First-principles data

Crystal; Space group; System; Functional; Remark; Result
gaseous BCl2; -; name: boron dichloride; binary-encounter-Bethe (BEB) theory on G0W0 levels//ωB97X-D3(BJ); this method missed its lab check; maximum total ionisation cross section by electron impact 8.48 Å²
gallium monoarsenide; -; cobalt atom occupying a gallium lattice site, charge -1, spin 3/2, about Td symmetry, nucleus: Ga with 4 As at 2.45 to 2.46 Å, 6.94 Å from the atom with the most spin, mean of 12 alike; PBEsol on HSE06 geometries; the isotropic part lacks core polarization; "A_iso(⁶⁹Ga) -1.00 MHz; b(⁶⁹Ga) (axial hf term, A∥ = a + 2b) 0.05 MHz"
an O vacancy near the interface of Al2O3 on As-terminated In0.5Ga0.5As(001); -; 1.3 Å into the amorphous Al2O3 from interface 2, the lower As-terminated (001) face of In0.5Ga0.5As against Al2O3, at a site bonded to 3 Al, Fermi level at the VBM of In0.5Ga0.5As, against O2 molecules; HISS; "one site in one model; includes a wider rearrangement of the stack; not converged with the cell's size; not checked against measurements"; formation energy (q = 0) 5.91 eV
shorted metal-ferroelectric-metal structure of Pca2_1 HfO2(001) with Mo(110) as top and bottom electrodes; -; 8 cation planes thick, bcc Mo strained to fit the film, abrupt single-domain model, polarization counted from cubic fluorite, with 1/2 O added for each outermost cation at its top interface, polarized toward the top interface, at the interface that the polarization points away from; r2SCAN+rVV10; not checked against measurements; "number of contacts from film O to electrode Mo, normalized by interface area 19.1 per nm²; shortest O(film)–Mo(electrode) distance 2.07 angstrom; mean interfacial bond length between film O and electrode Mo 2.19 angstrom; number of contacts from film Hf to electrode Mo, normalized by interface area 28.0 per nm²; shortest Hf(film)–Mo(electrode) distance 2.92 angstrom; mean interfacial bond length between film Hf and electrode Mo 3.42 angstrom"
monoclinic zirconium(IV) oxide; P21/c; palladium atom occupying a zirconium lattice site, spin state with total moment 0 μB for defect charge 0 and 1 μB for defect charge -1; DFT (r2SCAN); this method missed its lab check; "ε(0/−) − E_v 1.78 eV; E_c − ε(0/−) 2.38 eV"
gallium mononitride; -; manganese-beryllium pair (Mn_Ga–Be_i), charge +2, Cs symmetry, local vibrational mode: the 5th highest of 7, in a phonon gap; DFT (r2SCAN); its lab check passed, but had no case like this; harmonic wavenumber ν̃ 487 cm-1
hafnium zirconate; Pc; aluminum-nitrogen pair (Al_Hf–N_O), polar orthorhombic phase, Hf and Zr in alternate (001) planes, charge +1, spin 1/2, on the O site with 2 Hf and 1 Zr at a mean 2.11 Å, about C1 symmetry, nucleus: Al with 4 O at 1.81 to 2.00 Å and 1 N at 1.93 Å, part of the defect, 1.93 Å from the atom with the most spin; PBEsol on HSE06 geometries; -; "e²qQ/h of ²⁷Al -9.68 MHz; spin-up minus spin-down electron count in the atom's Voronoi cell -0.003 electrons"
HfO2(-111) (monoclinic, hydroxylated, 2.3 terminal OH nm⁻² + 2.3 bridging OH nm⁻²); -; F atom (bonded to Si, and to Hf of the surface) of intact adsorbed SiMe3F, θ = 0.76 nm⁻²; HSE06 ΔSCF on r2SCAN+rVV10 geometries; "its lab check passed, but had no case like this; at best metastable, as a reacted form is lower"; F 1s binding energy (referenced to the vacuum level of the adsorbate-free surface, calibrated to one measured line) 692.16 eV
interstitial Cu at the (11-22) twin boundary in WC-type TaN; -; one solute atom per 0.84 nm²; DFT (r2SCAN); "not checked against measurements; may not be fully relaxed; the host has moments that may be an artifact"; "Rice-Wang change in work of separation per solute atom, solute at its most stable site on either fracture surface (negative if embrittling) 0.19 eV; Δ(2γ_int), solute at its most stable site on either fracture surface 0.04 J/m²; E(solute at its most stable site on either fracture surface) − E(solute on an interstitial site in bulk TaN) -7.44 eV"
amorphous In-Ga-O with In:Ga = 1:1; -; "In atom (with a share of the trapped electrons; neighbours O at 2.09, 2.11, 2.16 and 2.56 Å; nearest metal In at 2.79 Å; 4.7 Å from the defect) at interstitial H (charge -1; as a hydroxyl; nearest metals Ga at 2.6 Å, In at 2.7 Å, In at 2.9 Å, In at 2.9 Å and Ga at 2.9 Å)"; r2SCAN ΔSCF; "not checked against measurements; a learned potential made the glass; metals trap two of the electrons, and in HSE06 such forms are almost never as stable as charge +1; without the cell's charged background, about 0.2 eV higher per unit of positive charge"; E_B(In 3d) − ⟨E_B(In 3d, defect-free film)⟩ -0.30 eV
amorphous InGaZnO4 with a low mass density of 4.75 g cm⁻³; -; "O atom (bonded to 1 In, 1 Ga and 1 Zn; 2.72 Å from the defect) at interstitial H (charge +1; as a hydroxyl; nearest metals Ga at 2.4 Å, Zn at 2.6 Å, In at 2.7 Å, Ga at 3.2 Å and Zn at 3.3 Å)"; DFT (r2SCAN); "such values missed their lab check; a learned potential made the glass; includes a lasting rearrangement of the glass"; "¹⁷O NMR quadrupolar coupling parameter C_Q 5.11 MHz; EFG asymmetry parameter η 0.66"
the reactant complex of the gas-phase protolysis Ta(OH)2I3 + H2O → Ta(OH)3I2 + HI; -; singlet; PW6B95-D3(BJ)//ωB97X-D3(BJ); not checked against measurements; relative enthalpy at 298 K (vs. separated reactants) -60.8 kJ mol⁻¹
otherwise clean Si(001)-2×1, with its top layer of Ge; -; "reaction PHC(CH3)3* → PH* + H* + CH2C(CH3)2(g) (β-hydride elimination; the group's β H atom goes to a surface Ge atom that is two bonds from its site) at the two atoms of one dimer (Ge-PHC(CH3)3 and Ge-H), 2.36 nm² cell"; transition-state theory on r2SCAN+rVV10; not checked against measurements; "common logarithm of the reaction rate constant over the barrier (s⁻¹) at T = 400 °C -2.8; common logarithm of the reaction rate constant over the barrier (s⁻¹) at T = 600 °C 0.9; common logarithm of the reaction rate constant over the barrier (s⁻¹) at T = 800 °C 3.2; common logarithm of the reaction rate constant over the barrier (s⁻¹) at T = 1000 °C 4.8"
bulk diffusion of Ti in Ru; -; -; RPBE; the same calculation in r2SCAN missed its lab check; total activation energy for diffusion 4.73 eV
gas-phase reaction CoCp2 + C6H5OH → Co(OC6H5)Cp + CpH; -; "second reactant: a molecular model of a phenolic hydroxyl; surface modeled: an oxidised carbon mask, or a resist"; ωB97X-D3(BJ); -; "entropy of activation at 298 K with respect to the free reactants (doublet channel, 1 bar standard state) -177.7 J/(mol K); ZPVE term in the enthalpy barrier for the doublet channel with respect to infinitely separated reactants -6.9 kJ mol⁻¹"
H-terminated Si(100)-(2×1) (one H per dimer atom); -; "Mn atom (in C5H5Mn; bonded to 5 C, and to Si of the surface) of the adsorbed product of the step Si-H* + MnCp2 → Si-Mn(C5H5)* + CpH, θ = 0.85 nm⁻²"; r2SCAN+rVV10; the product may have lower forms; "d_min(Mn–C) 2.31 angstrom; longest Mn-C bond distance 2.33 angstrom; bond length between adsorbate Mn and surface Si 2.44 angstrom; vertical offset Δz from the highest non-H atom of the pre-adsorption surface 2.3 angstrom"
tungsten substituting for molybdenum next to one hydrogen adatom in free-standing monolayer 2H-MoTe2; -; -; hybrid DFT (HSE06); -; "preferred charge state when the Fermi level lies at the middle of the band gap 1 e; maximum stable charge state 1 e; lowest stable charge state -1 e"
zinc monoxide; -; sodium-vacancy pair (Na_Zn–V_O), charge 0, spin 1/2, about Cs symmetry, nucleus: O with 4 Zn at 1.94 to 1.99 Å, 1.94 Å from the atom with the most spin, mean of 2 alike; PBEsol on HSE06 geometries; this charge is never the stable one; "¹⁷O A_iso -19.9 MHz; ¹⁷O dipolar hyperfine coupling T (A∥ = a_iso + 2T) -3.83 MHz; e²qQ/h for ¹⁷O -0.86 MHz; spin-up minus spin-down electron count in the atom's Voronoi cell 0.027 electrons"
Co substituting for Mo at the coincidence interface of tetragonal MoSi2(110) with Ti-terminated TiN(111); -; 0.71 nm² of interface per solute atom, surface cell ratio 4:9, relative rotation 0.1°, residual TiN strain 0.9% / 0.6%; DFT-PBEsol; "the same calculation in r2SCAN missed its lab check; an idealized interface, with no sites tried inside the TiN; the conductor would break within itself first"; ΔW_sep per solute atom (Rice-Wang), solute on the TiN fracture surface, negative for embrittlement 2.54 eV
a-In–Ga–Zn–O with cation ratio In:Ga:Zn = 2:3:1; -; "O atom (bonded to 1 In, 2 Ga and 1 Zn; to 2 In and 2 Zn without the defect; 2.87 Å from the defect) at interstitial H (charge -1; as H on metal; nearest metals Zn at 1.7 Å, Zn at 2.0 Å, In at 2.4 Å, In at 2.8 Å and Ga at 3.6 Å)"; HSE06 on r2SCAN geometries; "such values missed their lab check; a learned potential made the glass; usually not the lowest form at this charge; includes a lasting rearrangement of the glass"; ¹⁷O NMR quadrupolar coupling parameter C_Q 3.96 MHz
HCOOH adsorbed on Rh(100); -; -; rev-vdW-DF2; -; "ΔZPE of adsorption 0.01 eV; net QTAIM charge on the adsorbate -0.02 e; adsorbate-induced work function change, one adsorbate per 1.16 nm² -0.57 eV; highest harmonic wavenumber of the adsorbate 3009 cm-1"
aqueous oxidation of the Ge-Ge bond of Ge(OGeH3)3-GeH3 (a cluster model of germanium under its native oxide) by HO2⁻; -; reactants plus 3 explicit H2O, etchant conc. 1 M, multistep oxidative route; ωB97M-V/SMD//B3LYP-D4; "this method missed its lab check; probably too high, as this functional overestimates saddles with a long O-O bond"; G_rel of TS2 (Ge–O formation, Ge–Ge and O–O scission, 25 °C, zero at isolated reactants) 76.4 kJ mol⁻¹
amorphous SiO2 with 1.4 free OH per nm²; -; reaction Si(SCH3)2* + CH3SH(g) → Si(SCH3)3* + H* (on O) at a top Si atom (originally bonded to 4 O), 1.45 nm² cell; rev-vdW-DF2//r2SCAN+rVV10; "not checked against measurements; a state is an ion pair, not a neutral adsorbed molecule; a state may be metastable; another Si also takes a fifth neighbour, which the equation doesn't show; one patch of a glass that a learned potential made; the site is in a strained three-membered ring; the surface is metastable, as it has a lower form"; reaction energy of the ligand's uptake -0.51 eV
a-In–Ga–Zn–O with cation ratio In:Ga:Zn = 2:1:2; -; "In atom (bonded to 6 O; 2.22 Å from the defect) at an O vacancy holding one H (charge +1; as H on metal; the missing O was bonded to 3 In and 1 Zn; nearest metals In at 1.8 Å, Zn at 2.0 Å, In at 2.2 Å, Ga at 3.5 Å and Zn at 3.7 Å)"; LAK on r2SCAN geometries; "such values missed their lab check, which had only other elements; a learned potential made the glass; includes a lasting rearrangement of the glass"; ¹¹⁵In quadrupolar coupling constant C_Q -150 MHz
polar Pca2₁ phase of HfO2 with 6.25 cat.% Ba and compensating vacancies on 3.12% of O sites; -; (001) thin film, in-plane biaxial strain +2%, one Hf30Ba2O62 quasirandom supercell, homogeneous ferroelectric switching along the Pbcm path in which O²⁻ penetrates the cation planes; HSE06 on r2SCAN+rVV10 geometries; -; calculated E_g (at the transition state) 5.01 eV
amorphous In-Ga-O with In:Ga = 3:1; -; "In atom (bonded to 7 O; to 6 O without the defect; 3.57 Å from the defect) at an O vacancy with one H 2.3 Å away (charge -1; as H on metal; the missing O was bonded to 3 In; the metals nearest to the vacant site are In at 1.3 Å, In at 2.0 Å, In at 2.5 Å, In at 3.7 Å and In at 3.8 Å)"; HSE06 on r2SCAN geometries; "such values missed their lab check, which had only other elements; a learned potential made the glass; the structure isn't a minimum in HSE06; it may ionize in a larger cell; metals trap two of the electrons, and in HSE06 such forms are almost never as stable as charge +1"; ¹¹⁵In quadrupolar coupling constant C_Q 143 MHz
bare Mo(110); -; "band of the antisymmetric C-H stretch of CH3 bonded to three Mo (the higher in wavenumber of 2 such; one mode per cell) at the reacting site before the step Me* + H* → CH4 (earlier: CH4 dissociates at a bond to H), 1.1 nm² cell"; rev-vdW-DF2; -; mean bond length ⟨r⟩ of the stretching bonds 1.121 angstrom
H at an O vacancy site in amorphous In La oxide with In and La in the atomic ratio 5:1; -; over 5 sampled electron-trap-capable sites, E_C − E_F = 0 eV; HISS; "a learned potential made the glass; not checked against measurements"; proportion of sites with a stable charge of +1 100 %
O-deficient orthorhombic Pca2_1 ZrO2 with uncompensated vacancies on 1.56% of the O sites; -; (111) thin film, ε_biaxial = 0%, Zr32O63 supercell, coherent switching by interchange of the polar and spacer layers; DFT (r2SCAN); not checked against measurements; "activation barrier for ferroelectric switching 40.1 meV per formula unit; end-point energy difference of the switching path (final minus initial) at fixed dopant arrangement 7.9 meV per formula unit; spontaneous polarization P_s (half the switched charge along c) 52.4 μC/cm²"
amorphous indium tungsten zinc oxide (In:W:Zn = 3:1:2 in atomic ratio) with interstitial hydrogen; -; simulation cell of 155 atoms, sample ID 3; HISS + transition-state theory with r2SCAN prefactors; "a learned potential made the glass; the activation energy is too high, to judge by measurements on In-Ga-Zn oxides"; "activation energy E_a for diffusion of the defect with charge +1 between 100 and 400 °C 1.31 eV; base-10 logarithm of the diffusivity prefactor D_0 in cm²/s in the +1 charge state, 100–400 °C -1.1"
ZnTe; F-43m; cleavage on the (111) plane; DFT (r2SCAN); "this method missed its lab check; may depend on the slab's thickness; leaves out plastic flow and lattice trapping"; "Griffith fracture toughness K_Ic (min. over crack front orientations) 0.252 MPa m^0.5; mode I critical stress intensity factor from the Griffith criterion, maximized over crack-front directions 0.255 MPa m^0.5"
F diffusion along the symmetrical [1-10] tilt boundary (Σ = 3, (111) boundary plane) in face-centred cubic Ir; -; -; DFT-PBEsol; the same calculation in r2SCAN missed its lab check; ΔE_seg (reference: most stable solute site in bulk Ir, negative = segregation favored) -0.27 eV